DFT results

B2GP-PLYP-D3(BJ)//ωB97X-D3(BJ) run on gas-phase EI fragmentation BFCl2 + e⁻ → [BFCl]⁺ + Cl + 2e⁻ (remark: not checked against measurements) finished: thermodynamic threshold (T = 0 K) = 12.92 eV
r²SCAN-D4//ωB97X-D3(BJ) run on gas-phase EI fragmentation pathway SiClI2 + e⁻ → SiClI + I⁺ + 2e⁻ (remark: not checked against measurements) finished: thermodynamic threshold (T = 0 K) = 12.14 eV